Within r²SCAN ΔSCF on r²SCAN+rVV10 geometries, a surface Rh atom (bonded to H and 9 Rh; 0.1 Å above the adsorbate-free surface's top heavy atom) beside intact adsorbed SiMe4 on bare Rh(111) (coverage 1.01 per nm²) (remark: its lab check passed, but had no case like this) is found to have a Rh 3d5/2 core-electron binding energy (CEBE) from E<sub>F</sub> on a scale anchored to one measured line of 306.85 eV, a Rh 3d5/2 core-level shift with respect to the substrate line of -0.37 eV, an initial-state contribution to the Rh 3d5/2 core-level shift relative to the substrate peak of -0.43 eV and a core-hole screening contribution to the Rh 3d5/2 BE shift relative to the substrate signal of 0.06 eV.